Calculations on the dissociation of adsorbed SiH4 into adsorbed SiH3 and H on I-precovered Mo(110) (6.2 I atoms per nm²) (surface cell area 1.12 nm²) with RPBE//rev-vdW-DF2 (remark: the layer rearranges into a higher form than its reference, and a lower one may exist; it may split as it lands; the saddle is mainly another motion than the bond's breaking; the reactant is unbound in this method, so this means little) yield an activation barrier from the adsorbed reactant of 0.26 eV. With optB88-vdW//rev-vdW-DF2, we obtain for the reaction Mo((CH3)3CN)2(N(CH3)2)2* → Mo((CH3)3CN)(N(CH3)2)2* + (CH3)3CN* on Si-terminated tetragonal MoSi2(112) precovered with 3.6 I per nm² (surface cell area 1.65 nm²) (remark: the same calculation in rev-vdW-DF2 missed its lab check on clean surfaces' barriers; the surface itself rearranges) an activation barrier from the adsorbed reactant of 2.25 eV and an energy of the transition state relative to the gas-phase reactant of -0.60 eV. With rev-vdW-DF2, we obtain for SiCl3CH3* dissociation to SiCl2CH3* + Cl* on the CoSi2(110) surface exposing both Co and Si (remark: this method missed its lab check) an activation barrier from the adsorbed reactant of 0.60 eV and an energy of the transition state relative to the gas-phase reactant of 0.12 eV. Calculations on the reaction Rh(cyclo[CCH2CH2CHCHCH2CH2CH])(EtCp)* → Rh(EtCp)* + cyclo[CCH2CH2CHCHCH2CH2CH]* on Rh(100) with rev-vdW-DF2 (remark: this method missed its lab check; an adsorbate's ring lies on the surface, and has nearly left its metal; a much lower path may exist; DFT didn't follow the whole path; the saddle is mainly another motion than the bond's breaking) yield an activation barrier from the adsorbed reactant of 1.75 eV. Calculations on the reaction Ru(CH2CHCHCH2)(PhEt)* → Ru(PhEt)* + CH2CHCHCH2* on Ru(0001) precovered with 3.8 NH per nm² (1.59 nm² cell, PhEt: ethylbenzene) with rev-vdW-DF2 (remark: this method missed its lab check on clean surfaces' barriers; a bond is so stretched that an adsorbate may be little more than its pieces; the barrier may be far too high, as the path may not begin at the reactant's lowest pose; DFT didn't follow the whole path) yield an activation barrier from the adsorbed reactant of 0.86 eV. Calculations on CHOH_ads → HCO_ads + H_ads on aluminum-terminated Ni2Al3(10-11) with rev-vdW-DF2 (remark: this method missed its lab check) yield an activation barrier from the adsorbed reactant of 0.65 eV. With optB88-vdW//rev-vdW-DF2, we obtain for the reaction Zr(MeCp)2* → Zr(MeCp)* + (MeCp)* on Si-terminated ZrSi2(021) (axes c < a < b) (remark: the same calculation in rev-vdW-DF2 missed its lab check; DFT didn't follow the whole path) an activation barrier from the adsorbed reactant of 1.14 eV. Calculations on the reaction Si2H6* → 2 SiH3* on Ir(111) precovered with 2.5 Me-amd per nm² (1.61 nm² cell, Me-amd: N,N'-dimethylacetamidinate) with rev-vdW-DF2 (remark: this method missed its lab check on clean surfaces' barriers; it may split as it lands; the path may rise further; only an estimate, as no saddle converged) yield an activation barrier from the adsorbed reactant of 0.57 eV. With optB88-vdW//rev-vdW-DF2, we obtain for the reaction Ni(CH3CH(CH2)CH3)Cl* → NiCl* + CH3CH(CH2)CH3* on Al-terminated NiAl(100) (remark: the same calculation in rev-vdW-DF2 missed its lab check; the saddle has no imaginary mode on a rigid slab) an activation barrier from the adsorbed reactant of 0.44 eV. With RPBE//rev-vdW-DF2, we obtain for the reaction Hf(MeCp)(NH)* → Hf(NH)* + (MeCp)* on Hf/N-terminated HfN(100) (remark: close to its periodic image, so may depend on the cell's size) an activation barrier from the adsorbed reactant of 2.23 eV. Calculations on the splitting of surface-bound SiH2I2 into adsorbed SiH2I and one iodine adatom on the silicon-terminated (111) face of NiSi2 precovered with 15.6 nickel atoms per square nanometer (surface cell area 1.15 nm²) with r2SCAN+rVV10//rev-vdW-DF2 (remark: the same calculation in rev-vdW-DF2 missed its lab check on clean surfaces' barriers; an adsorbed state may be short-lived; it may split as it lands) yield an activation barrier from the adsorbed reactant of 0.02 eV. With rev-vdW-DF2, we obtain for the reaction cyclo[CCCHCHCHCH]* → CCHCHCHCHC* on Si/Ti-terminated C54-TiSi2(131) (axes a < b < c) (remark: this method missed its lab check; a much lower path may exist) an activation barrier from the adsorbed reactant of 1.61 eV. Calculations on the reaction SiH3N(CH3)2* → N(CH3)2* + SiH3* on Si-terminated PtSi(011) (axes b < a < c) precovered with 3.8 PF3 per nm² (surface cell area 1.58 nm²) with RPBE//rev-vdW-DF2 (remark: the layer rearranges into a lower form than its reference; the barrier may be far too high, as the path may not begin at the reactant's lowest pose; counts from the reactant's rearranged layer; the top may be too high, as its layer is in a higher form than the reactant's; the reactant is unbound in this method, so this means little) yield an activation barrier from the adsorbed reactant of 0.94 eV. With rev-vdW-DF2, we obtain for the surface reaction SiH3N(CH3)2* → SiH2N(CH3)2* + H* on silicon-terminated NbSi2(10-12) precovered with 3.9 CH3O/nm² (surface cell area 1.53 nm²) (remark: this method missed its lab check on clean surfaces' barriers; an adsorbed state may be short-lived; the layer rearranges into a higher form than its reference, and a lower one may exist) an activation barrier from the adsorbed reactant of 0.13 eV. Calculations on the reaction AlI* → Al* + I* on Al-terminated Al3Ta(110) precovered with 17.2 Al per nm² (surface cell area 1.4 nm²) with r2SCAN+rVV10//rev-vdW-DF2 (remark: the same calculation in rev-vdW-DF2 missed its lab check on clean surfaces' barriers; the surface itself rearranges) yield an activation barrier from the adsorbed reactant of 0.78 eV, a reverse activation barrier from the separately adsorbed products of 0.57 eV and an energy of the transition state relative to the gas-phase reactant of -1.45 eV. With RPBE//rev-vdW-DF2, we obtain for HCl* decomposition into Cl* and H* on the Si-terminated (110) surface of Mo3Si precovered with 8.9 C atoms per nm² (surface cell area 1.35 nm²) (remark: the surface itself rearranges; may include a further rebuilding of the surface) an activation barrier from the adsorbed reactant of 0.44 eV and a reverse activation barrier from the separately adsorbed products of 2.15 eV. With optB88-vdW//rev-vdW-DF2, we obtain for CH3CH(CH3)NCCH3* → CH3CH(CH3)NCCH2* + H* on the Ni/Si-terminated NiSi(010) surface (lattice parameters b < a < c) (remark: the same calculation in rev-vdW-DF2 missed its lab check) an activation barrier from the adsorbed reactant of 1.04 eV. Calculations on the reaction SiH3OCH(CH2N(CH3)2)(CH3)* → SiH2OCH(CH2N(CH3)2)(CH3)* + H* on Ni(111) with r2SCAN+rVV10//rev-vdW-DF2 (remark: the same calculation in rev-vdW-DF2 missed its lab check; the path may rise further; it probably has a faster way to split; only an estimate, as no saddle converged) yield an activation barrier from the adsorbed reactant of 0.16 eV and an energy of the transition state relative to the gas-phase reactant of -0.72 eV. With RPBE//rev-vdW-DF2, we obtain for the surface reaction AlH(CH3)2(a) → AlH(CH3)(a) + CH3(a) on Al-terminated RuAl(100) with F preadsorbed at 13.0 atoms nm⁻² (surface cell area 1.07 nm²) (remark: the surface itself rearranges; the barrier may be too high, as the path starts above the reactants' lowest state; the saddle has no imaginary mode on a rigid slab; the layer rearranges into a higher form than its reference, and a lower one may exist; the saddle is mainly another motion than the bond's breaking) an activation barrier from the adsorbed reactant of 1.64 eV. Calculations on the reaction AlCpCl* → Al(Cp)* + Cl* on Al-terminated D023-ZrAl3(110) with rev-vdW-DF2 (remark: this method missed its lab check) yield an activation barrier from the adsorbed reactant of 0.16 eV. Calculations on the decomposition of adsorbed BOC(CH3)(CHC(CH3)(O)) to adsorbed acetylacetonate and adsorbed atomic boron on the (111) surface of platinum (acac: acetylacetonate) with RPBE//rev-vdW-DF2 yield an activation barrier from the adsorbed reactant of 1.51 eV. With RPBE//rev-vdW-DF2, we obtain for the reaction CH4* → CH3* + H* on Al/Ir-terminated IrAl(110) precovered with 7.8 CH3 per nm² (1.02 nm² cell) (remark: the barrier may be too high, as the path starts above the reactants' lowest state) an activation barrier from the adsorbed reactant of 2.66 eV, a reverse activation barrier from the separately adsorbed products of 0.58 eV, an energy of the transition state relative to the gas-phase reactant of 2.70 eV and an energy of the transition state less that on the clean surface, both relative to the gas of 1.72 eV. With r2SCAN+rVV10//rev-vdW-DF2, we obtain for *CH3CCH → *CH3CC + *H over W(110) (remark: the same calculation in rev-vdW-DF2 missed its lab check) an activation barrier from the adsorbed reactant of 1.20 eV and an energy of the transition state relative to the gas-phase reactant of -3.71 eV. Calculations on the reaction Hacac* → acac* + H* on Al/Cu-terminated η2-CuAl(001) (axes b < c < a) (Hacac: acetylacetone (enol), acac: acetylacetonate) with rev-vdW-DF2 (remark: this method missed its lab check; the surface itself rearranges) yield an activation barrier from the adsorbed reactant of 0.79 eV and an energy of the transition state relative to the gas-phase reactant of -1.60 eV.